DFT-PBEsol run on AlB2-type BaGa2 finished: density of states within about 0.2 eV of the Fermi level = 0.685 states/eV per atom, mean Fermi velocity = 3.220 10⁵ m/s, shear modulus (Hill average) = 27.53 GPa, Young's modulus (Hill average) = 67.63 GPa, Poisson's ratio (Hill average) = 0.228, longitudinal speed of sound in a polycrystal = 3.775 km/s